BeAu2SiS4 [I222, No. 23] by r2SCAN => density 5.56 g/cm^3, E_hull (compound itself excluded from the hull) 49 meV/atom, atomisation energy per atom 3.97 eV atom⁻¹
Fe7Ga [Im-3m, No. 229] by r2SCAN => density 8.03 g/cm^3, E_hull (compound itself excluded from the hull) -5 meV/atom, atomisation energy per atom 4.51 eV atom⁻¹, DOS at E_F 0.39 per eV per atom